DFT results

Formula; Symmetry; System; Functional; Remark; Surface energy per unit area [J/m²]
monoclinic Pd1 Pt1 Te4 (110) surface; C2/m; 4.0-Å-thick slab; MACE-MPA-0 (machine-learned potential); -; 0.42
rhombohedral Au1 Pd2 Sn4 (10-11) surface; R-3m; 7.5-Å-thick slab; r2SCAN meta-GGA; -; 0.67
orthorhombic Al2 Co1 O8 Te1 (010) surface; Cmmm; 9.5-Å-thick slab; PET-OMat-S (machine-learned potential); -; 0.47
orthorhombic Al2 In1 Sb3 (010) surface; Imm2; 20.0-Å-thick slab; DFT-LDA; doubtful: it includes the strain energy of another functional's geometry; 0.72
Mg6CuZn; I4/mmm; (100) surface, 4.4 Å film; DFT (PBEsol); -; 0.82
Ti4MoCo3; P4/mmm; (110) surface, 8.5 Å film; HSE06 hybrid DFT; doubtful: it includes the strain energy of another functional's geometry; 2.06
trigonal Mg1 Pb2 S2 Se1 (11-20) surface; P3m1; 6.1-Å-thick slab; WC; doubtful: it includes the strain energy of another functional's geometry; 0.70
monoclinic diindium trisulfide (In2S3); P2_1/m; (010) face, 13.6-Å-thick slab; DFT (PBEsol); doubtful: the cells may differ in a second way, such as a distortion that only some of them made, so their differences needn't come from the stated change; 0.40
tetragonal Ag1 Al2 Cu2 (100) surface; P4/mbm; 10.7-Å-thick slab; DFT (PBEsol); -; 1.28
tetragonal N1 Nb2 Zr1 (100) surface; P4/nmm; 8.2-Å-thick slab; DFT-LDA; doubtful: it includes the strain energy of another functional's geometry; 2.66
orthorhombic P1 Sc3 (010) surface; Pnma; 12.4-Å-thick slab; HSE06 hybrid DFT; doubtful: it includes the strain energy of another functional's geometry; 1.59
Ru4Ir; R-3m; (10-11) surface, 4.6 Å film; DFT (PBEsol); -; 3.34
pucherite (bismuth vanadium tetraoxide); -; (010) face, 11.9-Å-thick slab; DFT-LDA; doubtful: it includes the strain energy of another functional's geometry; 0.47
rhombohedral H6 Ni1 Sr1 (11-20) surface; R-3m; 4.7-Å-thick slab; r2SCAN meta-GGA; -; 0.55
NbVB; I4/mmm; (100) surface, 9.9 Å film; HSE06 hybrid DFT; doubtful: it includes the strain energy of another functional's geometry; 3.60
SrZrO3; C2/c; (001) surface, 11.1 Å film; HSE06 hybrid DFT; -; 0.98
TaMo2C; P63/mmc; (11-20) surface, 4.5 Å film; optB88-vdW; doubtful: it includes the strain energy of another functional's geometry; 2.86
tetragonal Mg1 Ni2 Sc3 (101) surface; P4/mmm; 9.1-Å-thick slab; DFT (PBEsol); -; 1.65
orthorhombic Ag1 In5 (010) surface; Cmmm; 13.1-Å-thick slab; DFT (PBEsol); -; 0.43
tetragonal tetratantalum hafnium pentacarbide (HfTa4C5); I4/mmm; (110) face, 8.9-Å-thick slab; GAM; doubtful: it includes the strain energy of another functional's geometry; 1.14
Ca2Mg5Y; I4/mmm; (100) surface, 5.3 Å film; PET-OMAD-S (machine-learned potential); -; 0.64
orthorhombic silver indium ditelluride (AgInTe2); Pna2_1; (010) face, 13.6-Å-thick slab; r2SCAN+D3(BJ)-ATM; -; 0.34
monoclinic ordered Hf0.5Ti0.5Ni (010) surface; P2_1/m; 9.9-Å-thick slab; HISS; doubtful: it includes the strain energy of another functional's geometry; 2.33
trigonal Al1 Ca1 H1 Si1 (11-20) surface; P3m1; 10.3-Å-thick slab; AM05; -; 1.02